Simulation summary

According to MACE-MPA-0 (machine-learned potential), RhCu (Pm-3m, no. 221) has a Voigt–Reuss–Hill shear modulus of 40.23 GPa, a Young's modulus (Voigt–Reuss–Hill average) of 111.4 GPa, an elastic stiffness coefficient c11 of 163.3 GPa, an elastic stiffness coefficient c12 of 159.5 GPa, an elastic stiffness coefficient c44 of 125.0 GPa and a Poisson's ratio (Voigt–Reuss–Hill average) of 0.385.

According to MACE-MPA-0 (machine-learned potential), Hf2V2N3 (I4/mmm) has a Voigt–Reuss–Hill shear modulus of 99.25 GPa, a Young's modulus (Voigt–Reuss–Hill average) of 256.8 GPa, an elastic stiffness coefficient c11 of 449.1 GPa, an elastic stiffness coefficient c12 of 129.2 GPa, an elastic stiffness coefficient c13 of 125.9 GPa and an elastic stiffness coefficient c33 of 263.7 GPa.

At the rVV10 level, NbS2F2 (P-1, no. 2) shows a Voigt–Reuss–Hill shear modulus of 22.23 GPa, a Young's modulus (Voigt–Reuss–Hill average) of 56.66 GPa and a Poisson's ratio (Voigt–Reuss–Hill average) of 0.275.

According to PBEsol, AgInSn (I4mm, no. 107) has a Voigt–Reuss–Hill shear modulus of 6.35 GPa, a Young's modulus (Voigt–Reuss–Hill average) of 18.45 GPa, an elastic stiffness coefficient c11 of 72.59 GPa, an elastic stiffness coefficient c12 of 58.66 GPa, an elastic stiffness coefficient c13 of 56.15 GPa and an elastic stiffness coefficient c33 of 86.48 GPa.

At the PET-MAD-S 1.6 (machine-learned potential) level, B2Al3P2As3 (R3m, no. 160) shows a Voigt–Reuss–Hill shear modulus of 60.43 GPa, a Young's modulus (Voigt–Reuss–Hill average) of 148.5 GPa, an elastic stiffness coefficient c11 of 167.2 GPa, an elastic stiffness coefficient c12 of 45.57 GPa, an elastic stiffness coefficient c13 of 42.97 GPa and an elastic stiffness coefficient c33 of 230.5 GPa.

At the PET-OMAD-S+D3(BJ) (machine-learned potential) level, Cd2Ga2S5 (P-3m1, no. 164) shows a Voigt–Reuss–Hill shear modulus of 21.93 GPa, a Young's modulus (Voigt–Reuss–Hill average) of 57.80 GPa, an elastic stiffness coefficient c11 of 97.12 GPa, an elastic stiffness coefficient c12 of 48.67 GPa, an elastic stiffness coefficient c13 of 29.92 GPa and an elastic stiffness coefficient c33 of 74.35 GPa.

According to SevenNet-l3i5 (machine-learned potential), Ta4CuNi2 (Cmmm, no. 65) has a Voigt–Reuss–Hill shear modulus of 62.48 GPa, a Young's modulus (Voigt–Reuss–Hill average) of 171.1 GPa, a maximum phonon frequency at Γ (simulation cell) of 312.1 cm⁻¹, an excess enthalpy over a mechanical mixture of P6/mmm Ta4Cu3 and P6/mmm Ta4Ni3 of -10.05 meV atom⁻¹, a Poisson's ratio (Voigt–Reuss–Hill average) of 0.369 and a longitudinal acoustic velocity (polycrystalline average) of 4.585 km s⁻¹.

At the PET-OMAD-S (machine-learned potential) level, MgSnO3 (R32, no. 155) shows a Voigt–Reuss–Hill shear modulus of 77.49 GPa, a Young's modulus (Voigt–Reuss–Hill average) of 199.1 GPa, an elastic stiffness coefficient c11 of 267.1 GPa, an elastic stiffness coefficient c12 of 113.2 GPa, an elastic stiffness coefficient c13 of 95.64 GPa and an elastic stiffness coefficient c33 of 247.1 GPa.